NH3(a) → NH2(a) + H(a) on the Mo(110) surface with a preadsorbed oxygen density of 8.0 atoms/nm² (simulation cell of 1.12 nm² in the surface plane) was studied in harmonic transition-state theory on optB88-vdW//rev-vdW-DF2 (remark: the same calculation in rev-vdW-DF2 missed its lab check on clean surfaces' barriers; any barrier to entering the layer is left out), where its base-10 logarithm of the reaction probability per incident gas molecule at 300 °C, if not blocked by the layer equals -1.7.